1. magnesium oxide (MgO), Sb_i diffusion, path: the lowest for long-range travel, charge -1: DFT (r2SCAN) (remark: not checked against measurements) barrier height for migration 0.81 eV, ΔVm (> 0 if the migration barrier rises under compression) 4.4 Å^3, dE_m/dε for in-plane biaxial strain, (001) plane (ε > 0 in tension, min. over orientations) -95 meV/%, maximum ∂Em/∂ε_biax over orientations, (001) plane, tensile strain positive -47 meV/%, smallest signed change in migration barrier per unit tensile strain over all orientations, uniaxial stress along [110] -123 meV/%, largest (most positive) strain coefficient of the migration energy among orientations, under uniaxial tension along [110] 32 meV/%
2. rutile GeO2 (P42/mnm), Si on O's site, with the pure elements as reservoirs: hybrid DFT (HSE06) (remark: an unsure finite-size correction; not checked against measurements) defect formation energy of the +6 charge state for EF at the valence band edge -7.21 eV
3. gallium phosphide (GaP) (P6_3mc), decohesion between adjacent (10-10) planes, wurtzite-type, cleavage plane between layers spaced 2.22 Å apart, exposing gallium and phosphorus on each face: DFT (r2SCAN) rigid-body separation energy E_sep at a crack opening of 1.05 Å 1.580 J/m2, rigid-body separation energy E_sep at a crack opening of 1.4 Å 1.975 J/m2, rigid-body separation energy E_sep at a crack opening of 1.9 Å 2.284 J/m2, rigid-body separation energy E_sep at a crack opening of 2.6 Å 2.444 J/m2, rigid-body separation energy E_sep at a crack opening of 3.6 Å 2.509 J/m2, energy per unit area to pull the two halves far apart without relaxation 2.535 J/m2
4. α-cristobalite SiO2(101) slab with single (Q3) silanols at a coverage of 4.9 nm⁻², C atom (in C4H11N2Sb; bonded to 3 H and N; C-N 1.45 Å) of the adsorbed product of the step O-Sb(NMe2)2* + H → O-Sb(NMe2)(NMeCH2)* + H2 (earlier: Sb(NMe2)3 binds at O-H and loses NMe2 as HNMe2), surface coverage 0.61 nm⁻²: r2SCAN on r2SCAN+rVV10 geometries (remark: the product may have lower forms) atoms-in-molecules (AIM) charge on C in the ground state 0.35 e
5. non-crystalline Ga-Zn oxide of metal composition Ga:Zn = 5:1, O atom (bonded to 3 Ga; 3.51 Å from the defect) at interstitial H (charge -1; as H on metal; nearest metals Zn at 1.6 Å, Ga at 1.7 Å, Ga at 3.0 Å, Ga at 3.1 Å and Ga at 3.6 Å): HSE06 on r2SCAN geometries (remark: such values missed their lab check; a learned potential made the glass; usually not the lowest form at this charge) ¹⁷O NMR quadrupolar coupling parameter C_Q 6.39 MHz
6. cubic yttria (Ia-3), O monovacancy paired with Si on the Y site, charge +2, spin 1/2, on the Y site with 6 O at a mean 2.28 Å, about C1 symmetry, nucleus: O with 1 Si at 1.68 Å and 3 Y at 2.46 to 2.76 Å, 2.46 Å from the atom with the most spin: hybrid DFT (HSE06) a_iso(¹⁷O) -13.6 MHz, ¹⁷O anisotropic HFCC A_aniso (A∥ = A_iso + 2A_aniso) -2.32 MHz, e²qQ/h for ¹⁷O -3.98 MHz, EFG asymmetry parameter η 0.08, Voronoi spin population of the atom 0.045 electrons, integrated s spin density inside the atomic PAW sphere 0.002 electrons
7. bond scission in CH3OH* to give CH3* and OH* on Ru(10-15) with a pre-existing C2H5 adlayer of density 5.9 nm⁻², 1.35 nm² of surface per periodic cell: RPBE//rev-vdW-DF2 (remark: the layer has a lower arrangement that the search missed; the search may have missed a lower arrangement of the layer) apparent activation barrier, referenced to the gas-phase reactant 2.53 eV
8. GB diffusion of Pd in the Σ5 (310)[001] symmetric tilt GB of fcc Cu: DFT (PBEsol) (remark: the same calculation in r2SCAN missed its lab check) [001] diffusion activation energy, migration plus any defect formation 1.45 eV, [1-30] diffusion activation energy, migration plus any defect formation 1.57 eV, activation energy in the easiest direction minus the bulk value -0.76 eV, Qgb,min − Q_bulk + E_seg -1.22 eV
9. gas-phase dissociative ionization e⁻ + As(NH2)(NHtBu)2 → As(NHtBu)2⁺ + NH2 + 2 e⁻: PBE0-D3(BJ)//ωB97X-D3(BJ) (remark: not checked against measurements) thermochemical threshold at 0 K 8.40 eV
10. reactant complex of the gas-phase reaction Rh(Me-amd)(CO)2 + HBr → RhH(Me-amd)Br(CO)2 (oxidative addition), singlet; Me-amd: N,N'-dimethylacetamidinate: r2SCAN-D4//ωB97X-D3(BJ) (remark: not checked against measurements) enthalpy minus the summed enthalpies of the isolated reactants, all at 298 K -45.0 kJ/mol
11. baddeleyite-type hafnia, Lu on the Hf site paired with In on the Hf site, net magnetization 1 μB (q = -1), 0 μB (q = -2), metastable geometry for q = -2: HSE06 + one-dimensional multiphonon theory (remark: one charge is never the lowest (negative U); the pair isn't bound at some charges; the host also self-traps holes; from an extrapolated curve; near or past the s-wave limit, so it only shows fast capture; such values missed their lab check badly, and real capture can be far faster) hole capture cross section by direct multiphonon emission at 300 K for the defect in charge state -2 3.7e-12 cm², hole capture cross section by direct multiphonon emission at 150 K for the defect in charge state -2 8.4e-12 cm², hole capture cross section by direct multiphonon emission at 450 K for the defect in charge state -2 2.2e-12 cm², hole capture coefficient Cp at 300 K by direct multiphonon capture, initial charge state -2 2.5e-05 cm³/s, thermal activation energy of σp near 300 K, hole capture by the defect in charge state -2 -0.03 eV
12. the reaction Ni(iPr-amd)2* → Ni(iPr-amd)* + iPr-amd* on Al-terminated Ni2Al3(10-11), iPr-amd: N,N'-diisopropylacetamidinate: harmonic transition-state theory on RPBE//rev-vdW-DF2 base-10 logarithm of the forward reaction rate constant in s⁻¹ at 200 °C 8.6, base-10 logarithm of the forward reaction rate constant in s⁻¹ at 300 °C 9.5, base-10 logarithm of the forward reaction rate constant in s⁻¹ at 400 °C 10.1, 300 °C reverse rate constant per site at unit coverages, log10(k/s⁻¹) -8.9, log10 of the reactive sticking coefficient at 300 °C 0.0
13. V2AlC (P63/mmc), N trapped at a vacancy of V, N next to 3 Al and 2 V: RPBE on rescaled r2SCAN geometries (remark: not checked against measurements) binding energy of interstitial nitrogen to the vacancy excluding ZPE (positive for attraction) 0.13 eV, Eb(N–vacancy) for interstitial N (positive = bound, incl. r²SCAN ZPE) 0.13 eV
14. O interstitial near the o-Hf0.5Zr0.5O2(100)/a-SiO2 interface, on the a-SiO2 side, 4.8 Å from interface 1, bonds to Si: 2 at charge 0, 2 at charge -2: hybrid DFT (HSE06) (remark: one site in one model; the defect moves or rebonds away from this site; its depth differs with its charge) total spin magnetisation in charge state -1 1 μB, shortest bond distance from the O atom, to a neighbouring Si, charge state -1 1.597 Å, IAO charge on the oxygen atom (q = -1) -0.92 e, largest atomic Hirshfeld spin population, on O, charge state -1 0.69 μB
15. gas-phase ligand-exchange reaction RhHF5 + SiH4 → RhH2F4 + SiH3F: ωB97X-D3(BJ) r(Si-H) for the reacting bond of reactant 2 1.48 Å, MBO(Si–H) for the reacting bond in the second reactant 0.96, Hirshfeld charge on Si in the second reactant 0.29 e
16. vacant O site with nitrogen introduced, located close to where amorphous Al2O3 meets the (001) face of bixbyite In2O3, distance to interface 1: 2.4 Å, bixbyite In2O3 side: HISS (remark: one site in one model; the defect moves or rebonds away from this site; includes a wider rearrangement of the stack; an unsure charge correction; not checked against measurements) passivation reaction energy with respect to N2 molecules, with the Fermi level at midgap of bixbyite In2O3 (negative = exothermic) 1.50 eV, passivation reaction energy (negative if exothermic) from NH3, releasing 3/2 H2 (Fermi level at mid-gap of bixbyite In2O3) 2.73 eV
17. reaction MoO2(acac)2(g) + 3 HCOOH(g) → Mo(s) + 2 CH2CCHC(CH2)OH(g) + 3 CO2(g) + 4 H2O(g), acac: acetylacetonate: RPBE//rev-vdW-DF2 (remark: this method missed its lab check, putting depositions too far uphill) reaction energy (electronic) 4.01 eV, Gibbs free energy of reaction at 200 °C and 1 bar partial pressure of each gas 0.13 eV, Gibbs free energy of reaction at 300 °C and 1 bar partial pressure of each gas -0.62 eV, Gibbs free energy of reaction at 400 °C and 1 bar partial pressure of each gas -1.37 eV
18. θ-aluminum oxide (C2/m), N on the O site, 3-coordinate O site, mean O–Al bond length 1.83 Å, spin-only moments 1 μB (charge +2) and 0 μB (charge +1), charge +1 in a higher-lying local minimum: HISS + one-dimensional multiphonon theory with HSE06 coupling (remark: the repulsion is overstated; such values missed their lab check badly, and real capture can be far faster) hole capture cross section by direct multiphonon emission at 300 K for the defect in charge state +1 1.2e-22 cm²
19. a bilayer of H-WSTe (S-W-Te from the bottom) in AbA CbC stacking, sites lettered from the bottom, anions in capitals: rev-vdW-DF2 (remark: not checked against measurements; sensitive to the choice of valence shells) energy difference ΔE with respect to the AbA BaB stacking order 29.60 meV per unit cell, vertical separation between the closest atomic planes of neighboring layers 3.346 Å
20. Al(NH2)F2 + NH3 → Al(NH2)2F + HF (gas-phase protonolysis): collision-limit rate theory on r2SCAN-D4//ωB97X-D3(BJ) (remark: the same calculation in ωB97M-V missed its lab check on rates; no saddle was found, and the real rate may be far lower; the pair may be trapped as a complex) upper bound on log10(k∞/cm³ molecule⁻¹ s⁻¹) at 100 °C -22.6, upper bound on log10(k∞/cm³ molecule⁻¹ s⁻¹) at 200 °C -19.7, upper bound on log10(k∞/cm³ molecule⁻¹ s⁻¹) at 300 °C -17.8, upper bound on log10(k∞/cm³ molecule⁻¹ s⁻¹) at 400 °C -16.4
21. Ir(C2H4)2(acac) adsorbed on Ir(111) precovered with 2.5 acac per nm², 1.61 nm² cell, acac: acetylacetonate: rev-vdW-DF2 (remark: this method missed its lab check on clean surfaces) ΔE_ads (negative for stable adsorption) -0.90 eV
22. amorphous In-Ga-Zn oxide (In:Ga:Zn = 2:1:2), O atom (neighbours Zn at 2.01 Å (which has 4 O), In at 2.07 Å (4 O), In at 2.23 Å (6 O), In at 2.30 Å (6 O); 3.77 Å from the defect) at an O vacancy holding one H (charge -1; as H on metal; the missing O was bonded to 2 In and 1 Ga; nearest metals Ga at 1.6 Å, In at 1.6 Å, In at 2.8 Å, Ga at 3.2 Å and Zn at 3.5 Å): DFT (r2SCAN) (remark: not checked against measurements; a learned potential made the glass; it may ionize in a larger cell; metals trap two of the electrons, and in HSE06 such forms are almost never as stable as charge +1; without the cell's charged background, about 0.2 eV higher per unit of positive charge; with the core hole its sign may differ) initial-state ΔBE(O 1s) vs. the O mean in the defect-free film 0.59 eV, defect-induced initial-state shift in the O 1s binding energy of the same atom 0.46 eV
23. m-zirconium dioxide, Sc on the Zr site paired with C on the O site, charge +1, spin 1, on the O site with 3 Zr at a mean 2.09 Å, about C1 symmetry, nucleus: Zr with 6 O at 2.10 to 2.23 Å and 1 C at 2.37 Å, 2.37 Å from the atom with the most spin: r2SCAN on HSE06 geometries e²qQ/h (⁹¹Zr) -38.4 MHz, Voronoi spin population of the atom 0.086 electrons
24. germanium (Ge), Ag at a substitutional site, at the measured lattice, charge -2, spin 1/2, about Cs symmetry, nucleus: Ge with 4 Ge at 2.43 to 2.46 Å, 6.17 Å from the atom with the most spin: r2SCAN on HSE06 geometries (remark: probably depends on the cell's size; sensitive to the k-mesh) Voronoi spin population of the atom 0.014 electrons